{"compound": "gas-phase dissociative attachment (e + SnCl3(NiPr2) → NiPr2⁻ + SnCl3)", "method": "PBE0-D3(BJ)//ωB97X-D3(BJ)", "remark": "not checked against measurements", "Eth (thermochemical, 0 K) [eV]": 1.74}
{"compound": "gas-phase ion-pair formation e⁻ + Ru(allyl)(CO)3 → Ru(allyl)(CO)2⁻ + CO⁺ + e⁻", "method": "r²SCAN-D4//ωB97X-D3(BJ)", "remark": "not checked against measurements", "Eth (thermochemical, 0 K) [eV]": 13.41}
{"compound": "gas-phase dissociative electron attachment e⁻ + tBu-amd → (CH3)3CNCNC(CH3)3 + CH3⁻", "system": "parent molecule: the neutral radical of the N,N'-di-tert-butylacetamidinato ligand", "method": "r²SCAN-D4//ωB97X-D3(BJ)", "remark": "not checked against measurements", "Eth (thermochemical, 0 K) [eV]": 0.63}
{"compound": "the gas-phase dissociative electron attachment e⁻ + GeCl2(NH2) → GeCl(NH2) + Cl⁻", "method": "PBE0-D3(BJ)//ωB97X-D3(BJ)", "remark": "not checked against measurements", "Eth (thermochemical, 0 K) [eV]": -1.47}